When a Zn atom (bonded to 4 O; 3.27 Å from the defect) at an O vacancy holding two H (charge 0; as two H on metals; the missing O was bonded to 1 In, 1 Ga and 1 Zn; nearest metals Ga at 1.7 Å, Zn at 2.1 Å, In at 2.2 Å, Zn at 3.4 Å and Ga at 3.5 Å) in a-In–Ga–Zn–O with cation ratio In:Ga:Zn = 2:1:2 is calculated with r2SCAN (remark: such values missed their lab check; a learned potential made the glass), the C_Q(⁶⁷Zn) is -20.1 MHz and the quadrupolar asymmetry parameter η$_Q$ is 0.57.
When a Zn atom (bonded to 4 O; 3.58 Å from the defect) at an O vacancy (charge +2; the missing O was bonded to 2 In and 2 Zn; nearest metals In at 2.1 Å, In at 2.2 Å, Zn at 2.4 Å, Zn at 2.7 Å and Zn at 3.3 Å) in amorphous In-Zn oxide (In:Zn = 1:1) is calculated with HSE06 on r²SCAN geometries (remark: such values missed their lab check; a learned potential made the glass), the C_Q(⁶⁷Zn) is 24.7 MHz.
When a Zn atom (bonded to 4 O; 2.99 Å from the defect) at an O vacancy with one H 2.9 Å away (charge -1; as H on metal; the missing O was bonded to 1 Ga and 3 Zn; the metals nearest to the vacant site are Zn at 1.7 Å, Ga at 1.7 Å, Zn at 1.7 Å, Zn at 2.6 Å and Zn at 2.9 Å) in a-In–Ga–Zn–O with cation ratio In:Ga:Zn = 1:3:6 is calculated with HSE06 on r²SCAN geometries (remark: such values missed their lab check; a learned potential made the glass; metals trap two of the electrons, and in HSE06 such forms are almost never as stable as charge +1), the C_Q(⁶⁷Zn) is -19.9 MHz.
We ran LAK on r²SCAN geometries on a Zn atom (neighbours O at 1.90, 1.92 and 1.97 Å; H at 1.76 Å; nearest metal Zn at 2.87 Å; 1.76 Å from the defect) at an O vacancy holding one H (charge +1; as H on metal; the missing O was bonded to 2 In and 2 Zn; nearest metals Zn at 1.8 Å, In at 2.0 Å, In at 2.5 Å, Zn at 2.7 Å and In at 3.5 Å) in amorphous In-Ga-Zn oxide (In:Ga:Zn = 2:1:3) (remark: such values missed their lab check; a learned potential made the glass) and found that its C_Q(⁶⁷Zn) is -25.9 MHz and its quadrupolar asymmetry parameter η$_Q$ is 0.77.
We ran HSE06 on r²SCAN geometries on a Zn atom (bonded to 4 O; 2.36 Å from the defect) at an O vacancy (charge 0; the missing O was bonded to 1 Ga and 3 Zn; nearest metals Zn at 1.6 Å, Ga at 1.6 Å, Zn at 2.4 Å, Zn at 2.4 Å and Ga at 3.2 Å) in amorphous Ga-Zn oxide (Ga:Zn = 1:5) (remark: such values missed their lab check; a learned potential made the glass) and found that its C_Q(⁶⁷Zn) is 32.4 MHz.
We ran HSE06 on r²SCAN geometries on a Zn atom (bonded to 4 O; 3.60 Å from the defect) at an O vacancy (charge 0; the missing O was bonded to 2 Ga and 1 Zn; nearest metals Ga at 1.5 Å, Ga at 1.7 Å, Ga at 3.5 Å, Ga at 3.6 Å and Zn at 3.6 Å) in amorphous Ga-Zn oxide (Ga:Zn = 1:1) (remark: such values missed their lab check; a learned potential made the glass; includes a lasting rearrangement of the glass; the sign means little, as η is near 1) and found that its C_Q(⁶⁷Zn) is -15.3 MHz.
When a Zn atom (bonded to 4 O; 3.36 Å from the defect) at interstitial H (charge -1; as H on metal; nearest metals Zn at 1.6 Å, Ga at 1.9 Å, Ga at 2.9 Å, Ga at 2.9 Å and Ga at 3.0 Å) in amorphous Ga-Zn-O with Ga:Zn = 2:1 is calculated with LAK on r²SCAN geometries (remark: such values missed their lab check; a learned potential made the glass; usually not the lowest form at this charge), the C_Q(⁶⁷Zn) is 26.1 MHz.
We ran LAK on r²SCAN geometries on a Zn atom (neighbours O at 2.07, 2.10, 2.13 and 2.27 Å; H at 1.67 Å; nearest metal In at 2.80 Å; 1.67 Å from the defect) at an O vacancy with one H 4.2 Å away (charge -1; as H on metal; the missing O was bonded to 1 In and 3 Zn; the metals nearest to the vacant site are Ga at 1.5 Å, In at 1.8 Å, Zn at 2.5 Å, Zn at 2.6 Å and Zn at 3.3 Å) in amorphous In-Ga-Zn oxide (In:Ga:Zn = 1:1:4) (remark: such values missed their lab check; a learned potential made the glass; metals trap two of the electrons, and in HSE06 such forms are almost never as stable as charge +1) and found that its C_Q(⁶⁷Zn) is -17.5 MHz and its quadrupolar asymmetry parameter η$_Q$ is 0.76.
When a Zn atom (bonded to 4 O; 3.18 Å from the defect) at interstitial H (charge -1; as H on metal; nearest metals In at 2.0 Å, In at 2.0 Å, Ga at 2.6 Å, Zn at 3.2 Å and In at 3.3 Å) in a-In–Ga–Zn–O with cation ratio In:Ga:Zn = 2:3:1 is calculated with HSE06 on r²SCAN geometries (remark: such values missed their lab check; a learned potential made the glass; usually not the lowest form at this charge), the C_Q(⁶⁷Zn) is -22.3 MHz.
When a Zn atom (bonded to 5 O; to 4 O without the defect; 3.07 Å from the defect) at an O vacancy holding one H (charge +1; as H on metal; the missing O was bonded to 1 In and 3 Zn; nearest metals Zn at 1.7 Å, Zn at 2.0 Å, Zn at 2.3 Å, In at 2.8 Å and In at 3.1 Å) in amorphous In-Zn-O with In:Zn = 1:2 is calculated with LAK on r²SCAN geometries (remark: such values missed their lab check; a learned potential made the glass; includes a lasting rearrangement of the glass), the C_Q(⁶⁷Zn) is 15.9 MHz.
We ran HSE06 on r²SCAN geometries on a Zn atom (bonded to 4 O; 3.21 Å from the defect) at interstitial H (charge -1; as H on metal; nearest metals Zn at 1.7 Å, Zn at 1.7 Å, Zn at 2.9 Å, Zn at 3.1 Å and Zn at 3.2 Å) in amorphous In-Zn oxide (In:Zn = 1:5) (remark: such values missed their lab check; a learned potential made the glass; usually not the lowest form at this charge) and found that its C_Q(⁶⁷Zn) is -23.9 MHz.
We ran HSE06 on r²SCAN geometries on a Zn atom (bonded to 4 O; to 6 O without the defect; 2.69 Å from the defect) at an O vacancy (charge 0; the missing O was bonded to 3 Ga and 1 Zn; nearest metals Ga at 1.6 Å, Ga at 1.8 Å, Ga at 2.1 Å, Zn at 2.7 Å and Ga at 3.5 Å) in amorphous Ga-Zn-O with Ga:Zn = 5:1 (remark: such values missed their lab check; a learned potential made the glass) and found that its C_Q(⁶⁷Zn) is -19.3 MHz.
We ran r2SCAN on a Zn atom (neighbours O at 1.96, 2.03, 2.12 and 2.34 Å; H at 1.72 Å; nearest metal Zn at 2.85 Å; 1.72 Å from the defect) at an O vacancy holding two H (charge 0; as two H on metals; the missing O was bonded to 2 In and 1 Zn; nearest metals Zn at 1.9 Å, In at 2.2 Å, In at 2.4 Å, Zn at 3.2 Å and In at 3.4 Å) in amorphous In-Zn-O with In:Zn = 5:1 (remark: such values missed their lab check; a learned potential made the glass; the structure isn't a minimum in HSE06) and found that its C_Q(⁶⁷Zn) is -13.0 MHz and its quadrupolar asymmetry parameter η$_Q$ is 0.83.
We ran r2SCAN on a Zn atom (neighbours O at 1.89, 1.97, 2.01 and 2.02 Å; nearest metal Zn at 2.80 Å; 3.1 Å from the defect) at interstitial H (charge +1; as a hydroxyl; nearest metals Ga at 2.4 Å, Zn at 2.4 Å, Zn at 2.5 Å, Zn at 2.9 Å and Zn at 3.0 Å) in amorphous Ga-Zn-O with Ga:Zn = 1:2 (remark: such values missed their lab check; a learned potential made the glass; includes a lasting rearrangement of the glass) and found that its C_Q(⁶⁷Zn) is -21.5 MHz and its quadrupolar asymmetry parameter η$_Q$ is 0.86.
When a Zn atom (bonded to 4 O at 1.91 to 2.04 Å) in amorphous In-Zn oxide (In:Zn = 1:3) (defect-free, quenched sample 6) is calculated with HSE06 on r²SCAN geometries (remark: such values missed their lab check; a learned potential made the glass), the C_Q(⁶⁷Zn) is -10.5 MHz.
We ran HSE06 on r²SCAN geometries on a Zn atom (with a share of the trapped electrons; neighbours O at 1.90, 1.96 and 2.00 Å; nearest metal Ga at 2.53 Å; 1.83 Å from the defect) at an O vacancy with one H 2.1 Å away (charge -1; as H on metal; the missing O was bonded to 1 Ga and 3 Zn; the metals nearest to the vacant site are Ga at 1.7 Å, Zn at 1.8 Å, Zn at 2.0 Å, Zn at 2.6 Å and Zn at 2.7 Å) in melt-quenched amorphous InGaZnO$_4$ (quench rate 270 K/ps) (remark: such values missed their lab check; a learned potential made the glass; it may ionize in a larger cell; metals trap two of the electrons, and in HSE06 such forms are almost never as stable as charge +1; includes a lasting rearrangement of the glass) and found that its C_Q(⁶⁷Zn) is 21.2 MHz and its quadrupolar asymmetry parameter η$_Q$ is 0.82.